LAK on r2SCAN geometries gives a Ga atom (bonded to 4 O; 2.54 Å from the defect) at an O vacancy holding two H (charge +2; as one H on metal and a hydroxyl; the missing O was bonded to 3 Ga; nearest metals Ga at 1.5 Å, Zn at 2.9 Å, Ga at 3.0 Å, Ga at 3.0 Å and Ga at 3.0 Å) in amorphous In-Ga-Zn oxide (In:Ga:Zn = 1:4:1) (remark: such values missed their lab check; a learned potential made the glass; includes a lasting rearrangement of the glass) a C_Q(⁷¹Ga) of 33.3 MHz. rev-vdW-DF2 predicts that an ordered monolayer of the thiol C12H26S (R-SH → RS* + H*, R = dodecyl, H* on a surface anion) on bare (010) facet of the β polymorph of Ga2O3 (2.91 molecules per nm², 2 per cell) (remark: not checked against measurements; the uncoated surface has a lower, rebuilt form) has an average reaction energy per adsorbate (uncoated surface and gas as reference, negative = favourable) of -3.19 eV and a grafting energy per unit area from the vapour onto the ungrafted surface (negative = favourable) of -9.3 eV/nm². GGA-PBEsol predicts that Nb solute substituting for Au at the 60° dislocation with Burgers vector 1/2⟨110⟩ in gold in Fm-3m (Burgers vector 1/2⟨110⟩, line along ⟨110⟩, glide plane (111), one defect per 8.7 Å of line) has a lowest-energy site to core center distance of 1.3 Å. LAK on r2SCAN geometries gives an O atom (bonded to 2 In and 1 Ga; 3.49 Å from the defect) at an O vacancy with one H 2.6 Å away (charge -1; as H on metal; the missing O was bonded to 2 In and 1 Ga; the metals nearest to the vacant site are In at 1.4 Å, In at 1.9 Å, Ga at 2.2 Å, In at 3.4 Å and In at 3.4 Å) in amorphous In-Ga-O with In:Ga = 2:1 (remark: such values missed their lab check; a learned potential made the glass; metals trap two of the electrons, and in HSE06 such forms are almost never as stable as charge +1) a ¹⁷O C_Q of 5.48 MHz. RPBE//r2SCAN+rVV10 gives the reaction Ni* + 2 F* + 2 HCOOH(g) → Ni vacancy + Ni(HCOO)2(g) + 2 HF(g) at a top Ni atom (originally bonded to 5 F) on (110) NiF2 (1.20 nm² cell) (remark: r2SCAN+rVV10 missed its lab check on which materials etch; another spin state is close in energy) a ΔE_overall per atom removed of 2.41 eV. r2SCAN+rVV10 gives the Mo/o-Hf0.5Zr0.5O2/Mo stack in short circuit ((001)-oriented Pca2_1 film, (110)-oriented metal) (8 cation planes thick, ordered alloy, bcc Mo strained to fit the film, abrupt single-domain model, polarization counted from cubic fluorite, with Pt in place of the metal of the electrode's first plane at its top interface, polarized toward the top interface, at the interface that the polarization points toward) (remark: not checked against measurements; an electrode reconstructed; the film reconstructed here) a distance along the interface normal from the film's last cations to the 1st electrode layer of 2.57 Å, a buckling of the first electrode layer of 0.10 Å, a Q_Bader/A of the electrode's nearer half of -2.75 e/nm², a mean O Bader charge (outermost O sites of the film) of -1.25 e and a maximum O–cation rumpling at the film's termination (positive for O outward) of 0.37 Å. LAK on r2SCAN geometries predicts that an O atom (bonded to 2 Ga and 1 Zn; 3.67 Å from the defect) at interstitial H (charge +1; as a hydroxyl; nearest metals Zn at 2.5 Å, Ga at 2.5 Å, Zn at 2.5 Å, Zn at 2.6 Å and Ga at 2.8 Å) in amorphous Ga-Zn-O with Ga:Zn = 1:1 (remark: such values missed their lab check; a learned potential made the glass; includes a lasting rearrangement of the glass) has a ¹⁷O C_Q of 5.39 MHz. r2SCAN-D4//ωB97X-D3(BJ) predicts that the gas-phase reaction CoCp2 + Si(OCH3)(OSiH3)3 → Co(CH3O)Cp + Si(OSiH3)3(cyclo[CHCHCHCHCH]) (second reactant: a molecular model of a methoxy group; surface modeled: silica) (remark: not checked against measurements; another of the model's groups binds in the highest saddle, which may lie too low; spin-contaminated) has a H(TS) − H(separated reactants) at 298 K, doublet path, step 2 of 2 of 204.8 kJ/mol.